First-principles data

1. low-density a-InGaZnO4 (ρ = 5.24 g/cm³), Ga atom (bonded to 4 O; 3.81 Å from the defect) at an O vacancy holding one H (charge +1; as H on metal; the missing O was bonded to 2 Ga and 1 Zn; nearest metals Ga at 1.7 Å, Ga at 1.8 Å, Zn at 3.4 Å, Ga at 3.9 Å and In at 3.9 Å): HSE06 on r2SCAN geometries (remark: such values missed their lab check; a learned potential made the glass) NQCC C_Q for Ga-71 -7.8 MHz
2. zinc-blende InAs in F-43m, Ge on In's site, charge +1, no free-carrier scattering: HSE06 (partly with r2SCAN force constants) + T-matrix and Boltzmann transport (remark: the same calculation in r2SCAN missed its lab check on dopants that give free carriers; the defect's scattering is probably a little low) concentration of defects at which the phonon thermal conductivity at 300 K falls by 10% 3.6e+19 cm⁻³, concentration of defects at which the phonon thermal conductivity at 300 K falls by 50% 6.7e+20 cm⁻³
3. wurtzite ZnO in P63mc, Cu on Zn's site next to a vacancy of Zn, charge -1, spin 1, about Cs symmetry, nucleus: Zn with 4 O at 1.95 to 2.02 Å, 3.26 Å from the atom with the most spin, mean of 2 alike: DD-PBE0 on HSE06 geometries (remark: the isotropic part lacks core polarization) ⁶⁷Zn Fermi contact parameter a -2.43 MHz, axial hyperfine parameter b(⁶⁷Zn) (where A∥ = a + 2b) 0.32 MHz
4. (111) face of silicon capped with bromine atoms, reaction H2(g) + Br* → H* + HBr(g) (exchange with a surface group; the two bonds swap partners) at a surface Si atom, in-plane supercell area 1.15 nm²: rev-vdW-DF2//r2SCAN+rVV10 (remark: not checked against measurements) overall reaction energy, from separated reactants to separated products 0.70 eV, reaction energy excluding product desorption (separated reactants to adsorbed products) 0.48 eV, E_des of the gaseous product 0.22 eV
5. Zr(NMe2)4 adsorbed on hydroxylated monoclinic HfO2(-111), with 2.3 terminal OH and 2.3 bridging OH per nm², coverage 0.76 per nm², reacted: split into ZrC6H18N3 (on Hf and O) and C2H7N (with H from the surface, unbound), 1 Zr-N bond opened: HSE06-D3//r2SCAN+rVV10 (remark: not checked against measurements; other products may be lower) ΔE_ads, reactive, from the gas phase (exothermic < 0) -4.34 eV
6. Pt_Se in free-standing monolayer 2H-MoSe2: dielectric-dependent range-separated hybrid r2SCAN (remark: such values missed their lab check) charge-state transition level (0/-) referenced to the VBM 2.10 eV, charge-state transition level (0/-) under the CBM 0.34 eV, Fermi-level position of the 0/-1 charge-state transition, with the vacuum level as zero -3.89 eV
7. HfSiO4 (hafnium silicate) in I41/amd, Va_O–Va_O pair, charge -3, spin 1/2, about C1 symmetry, nucleus: Hf with 6 O at 2.19 to 2.68 Å and 1 Hf at 3.06 Å, with the most spin: DD-PBE0 on HSE06 geometries atomic spin population (Voronoi partitioning) 0.436 electrons
8. W (tungsten) in Im-3m, Cl_i center, P_Cl2 = 1 bar, solid solution only, compounds not considered: r2SCAN+rVV10 on rescaled r2SCAN geometries (remark: not checked against measurements) log10 of the chlorine solubility (atoms per host atom) at 100 °C -117.2, log10 of the chlorine solubility (atoms per host atom) at 400 °C -67.0, log10 of the chlorine solubility (atoms per host atom) at 800 °C -43.6
9. self-trapped-hole peroxide center with net charge +2 in amorphous Ga-Zn mixed oxide ([Ga]:[Zn] = 1:2), within a few Å of an O site at the valence band maximum, originally coordinated to three Zn atoms at 1.81, 1.89 and 1.89 Å, Fermi level at the CBM, referenced to the defect-free film: HSE06 (relaxed in HSE06) (remark: a learned potential made the glass; not checked against measurements, and a related check on crystals missed; one site in one model) formation energy in charge state +2 4.04 eV
10. reaction Al(CH3CH(CH2)CH3)2(acac)* → Al(CH3CH(CH2)CH3)(acac)* + CH3CH(CH2)CH3* on Al-terminated RuAl(100), acac: acetylacetonate: RPBE//rev-vdW-DF2 (remark: this method puts whole depositions too far uphill) reaction energy E_rxn, non-interacting separate adsorbates -0.22 eV
11. short-circuited Mo(110)/Hf0.5Zr0.5O2(001)/Mo(110) capacitor with a polar Pca2_1 film, 8 cation planes thick, ordered alloy, bcc Mo strained to fit the film, abrupt single-domain model, polarization counted from cubic fluorite, with 1/6 O removed for each outermost cation at its top interface, polarized toward the top interface, planes counted from the interface that the polarization points away from: r2SCAN+rVV10 (remark: not checked against measurements) out-of-plane polar shift between the cation and anion sublattices at cation layer 2 0.27 Å, out-of-plane polar shift between the cation and anion sublattices at cation layer 3 0.29 Å, out-of-plane polar shift between the cation and anion sublattices at cation layer 4 0.29 Å, out-of-plane polar shift between the cation and anion sublattices at cation layer 5 0.29 Å, out-of-plane polar shift between the cation and anion sublattices at cation layer 6 0.30 Å, out-of-plane polar shift between the cation and anion sublattices at cation layer 7 0.30 Å
12. gaseous Co(SiH3)(CO)2⁺, doublet, rearranged, cation of: dicarbonyl(silyl)cobalt: ωB97X-D3(BJ) ZPVE 1.111 eV
13. gaseous CH3CHCCCH2, partial pressure 10 Pa in 100 Pa of N2: unimolecular rate theory on PBE0-D3(BJ) (remark: the same calculation in ωB97M-V missed its lab check on main-group rates; faster routes may be missing) log10 of the upper limit to the total single-step unimolecular decomposition rate in s⁻¹ at 100 °C -27.1, log10 of the upper limit to the total single-step unimolecular decomposition rate in s⁻¹ at 200 °C -17.8, log10 of the upper limit to the total single-step unimolecular decomposition rate in s⁻¹ at 300 °C -11.7, log10 of the upper limit to the total single-step unimolecular decomposition rate in s⁻¹ at 400 °C -7.4, temperature for an upper-limit total one-step unimolecular decomposition rate of 0.01 s⁻¹ 585 °C
14. ζ-niobium(V) oxide, Mo_i center, atoms exchanged with reservoirs of the pure elements: HSE06 (remark: a lower state may be missing; the guest may have taken a host atom's site; a hybrid suits this metal reservoir poorly; not checked against measurements) midgap formation energy -3.98 eV, most stable charge state with the Fermi level at midgap 5 e, E_form at the VBM (q = +5) -14.40 eV
15. C at the (11-23)[1-100] symmetric tilt grain boundary in hcp Ru, interstitial, 1.21 solute atoms per nm²: r2SCAN + Landauer transport (remark: this method missed its lab check on pure metals' clean boundaries; may not be converged) change in specific resistance relative to the clean grain boundary -0.034 fΩ m², AR 0.616 fΩ m², mean electron reflectance 51.8 %, specific Landauer conductance (per unit area) 0.8406 ×10¹⁵ S/m²
16. CHCHCHC* dissociation to CHCHC* + CH* over the Ru/Si-terminated CsCl-type RuSi(110) slab: harmonic transition-state theory on r2SCAN+rVV10//rev-vdW-DF2 (remark: the same calculation in rev-vdW-DF2 missed its lab check on barriers) log₁₀ of the forward rate constant kf (s⁻¹) at 200 °C -3.2, log₁₀ of the forward rate constant kf (s⁻¹) at 300 °C -0.3, log₁₀ of the forward rate constant kf (s⁻¹) at 400 °C 1.7, log10 of the reverse reaction rate per site in s⁻¹ at unit coverages and 300 °C 2.5
17. BH2N(C(CH3)(NCH3))(CH3)* → Me-amd* + BH2* on the Cu(111) surface, Me-amd: N,N'-dimethylacetamidinate: harmonic transition-state theory on rev-vdW-DF2 (remark: this method missed its lab check on barriers) log₁₀ of the forward rate constant kf (s⁻¹) at 200 °C 2.0, log₁₀ of the forward rate constant kf (s⁻¹) at 300 °C 4.1, log₁₀ of the forward rate constant kf (s⁻¹) at 400 °C 5.5, log10 of the reverse reaction rate per site in s⁻¹ at unit coverages and 300 °C 11.7, log10 of the probability of reaction per surface impingement from the gas at 300 °C -5.1
18. Zr5Sb3As in P63/mcm, r2SCAN structure: r2SCAN + Boltzmann transport with a constant mean free path (remark: this method missed its lab check) Hall carrier concentration nH at 295 K (from the magnitude of the mean RH) 1.90 ×10²² cm⁻³, ratio of Hall mobility to mean free path (in nm) at 295 K 1.83 cm² V⁻¹ s⁻¹
19. Sc5Si3 in P63/mcm, r2SCAN-relaxed structure: PBEsol a-axis ρ₀λ figure of merit in the constant-mean-free-path approximation 29.5 ×10⁻¹⁶ Ω m², product of bulk resistivity and electron mean free path for current along c, with constant mean free path 30.3 ×10⁻¹⁶ Ω m², ratio λ/⟨σ⟩ of mean free path to direction-averaged conductivity (constant λ) 29.8 ×10⁻¹⁶ Ω m²
20. gas-phase dissociative electron attachment e⁻ + RuCp(allyl) → Ru(allyl) + Cp⁻: PBE0-D3(BJ)//ωB97X-D3(BJ) (remark: not checked against measurements) thermochemical threshold at 0 K 2.55 eV
21. amorphous In-Ga-Zn oxide (In:Ga:Zn = 1:1:2), O atom (neighbours Zn at 1.95 Å (which has 4 O), Zn at 2.04 Å (4 O), In at 2.05 Å (5 O), In at 2.14 Å (6 O)), defect-free, quenched sample 1: HSE06 ΔSCF on r2SCAN geometries (remark: not checked against measurements; a learned potential made the glass) O 1s core-level binding energy shift relative to the O average in the defect-free film -0.31 eV
22. Si3N4 capped with SiO2, O atom (bonded to 2 Si at 1.62 Å with an angle of 124°; 5.5 Å into the amorphous SiO2 from the interface) in a stack: PBEsol ΔSCF on HSE06 geometries (remark: atoms' shifts narrowly missed their lab check; one small model of the interface) O 1s chemical shift from the average binding energy in the bulk-like region of the amorphous SiO2 0.04 eV, O 1s XPS shift (initial-state part, referenced to the average peak position inside the amorphous SiO2 film) 0.01 eV, final-state screening component of the O 1s XPS shift from the mean line in the bulk-like region of the amorphous SiO2 0.03 eV
23. elementary step AlH(CH3)2I* → AlH(CH3)I* + CH3* on θ-CuAl2(001) with Al termination: rev-vdW-DF2 breaking Al-C bond distance at the TS 2.18 Å, ν_imag of the transition state (magnitude, slab frozen) 48 cm^-1, Bader charge on the adsorbate in the transition state (net) -1.14 e, ZPE difference between transition state and initial state -0.01 eV
24. amorphous In-Ga oxide (In:Ga = 3:1), In atom (with a share of the trapped electrons; neighbours O at 2.07, 2.15, 2.16 and 2.19 Å; nearest metal In at 2.87 Å; 2.19 Å from the defect) at an O vacancy (charge 0; the missing O was bonded to 4 In; nearest metals In at 1.8 Å, In at 2.2 Å, In at 2.3 Å, In at 2.4 Å and Ga at 3.6 Å): r2SCAN (remark: not checked against measurements; a learned potential made the glass; with the core hole its sign may differ) In 1s XPS binding energy shift (initial-state approximation) referenced to the mean of all In sites in the defect-free film 0.26 eV, change in the atom's initial-state In 1s binding energy on introducing the defect 0.16 eV